Calculated properties

When the complexation equilibrium [Pt(H2O)4]²⁺ + Cl⁻ ⇌ [PtCl(H2O)3]⁺ + H2O in water is calculated with PBE0-D3(BJ)/SMD//B3LYP-D4 with no outer waters (remark: the same calculation in ωB97M-V/SMD missed its lab check; the method's mean absolute error on like measurements is 8.8 log units), the lg K for complex formation at 25 °C is 18.4.